Simulation summary

GGA-PBEsol predicts that a 2D form of InGaSSe (+0.75% biaxial strain in its plane) has a conduction band minimum below the vacuum level of 4.54 eV.

GGA-PBE gives a 2D form of WMoSe3Te (+1.5% uniaxial strain along a shortest lattice vector, other dimensions held) (remark: doubtful) a conduction band minimum below the vacuum level of 4.04 eV.